Formula & System & Functional & Greatest force pulling the OH back [eV/Å] & Rise of the OH at the greatest force [Å] & Angle of its flight from the normal (as the OH comes clear) [degrees] & Kinetic energy of its lateral motion (as the OH comes clear) [eV] & Kinetic energy of its rotation and vibration (as the OH comes clear) [eV] & Kinetic energy of the slab (as the OH comes clear) [eV] \\
\hline
α-quartz SiO2(10-10) with 7.6 vicinal silanols per nm² & recoil ejection of OH from the surface, kick along the outward normal to the group OH as a whole, which has 1 O-Si bond to the surface and whose O lies 0.01 Å below the highest atom, 1.31 nm² cell at 0 K, one trajectory after a recoil of 7.778 eV & r²SCAN molecular dynamics & 4.73 & 0.53 & 30 & 0.21 & 0.01 & 0.27 \\